Calculated properties

triclinic C38H40Cl6N6O2S2 (P-1), pressure: 1 GPa; DD-r2SCANH; calculated E_gap 1.16 eV
C12H11Cl3CoN6 (P-1), at 3 GPa; HSE06+D3(BJ); calculated E_gap 3.66 eV
orthorhombic Ga2O8SbTa (Cmmm); HSE06; calculated E_gap 3.46 eV
triclinic Ag3Al4Mg2Pd (P1), +2.4% strain along the [100] axis, no transverse cell relaxation; r2SCAN; calculated E_gap 0.00 eV
face-centered cubic zirconium; HSE06; calculated E_gap 0.00 eV; vs lab value: Zr (hexagonal, P63/mmc): band gap = 0 eV (a metal, no gap)
Sc4CSeS2 (P-1); HSE06; calculated E_gap 0.00 eV
tetragonal Ge7Pb3 (I-4m2), cell parameters taken from Sn3Ge7; HSE06; calculated E_gap 0.00 eV
monoclinic Hf3PtS2Se6 (P2/m); r2SCAN+D3(BJ); calculated E_gap 0.48 eV
monoclinic AgAuK2P2Rb2 (Pm), biaxially strained by -1.5% in the (010) plane; HSE06; calculated E_gap 1.69 eV
YCdAsO (P4/nmm); DSH; calculated E_gap 1.67 eV
hexagonal Hf6RhSn2 (P-62m); vdW-DF-C09; calculated E_gap 0.00 eV
InGa3P4 (P3m1); DD-RSH-CAM; calculated E_gap 1.69 eV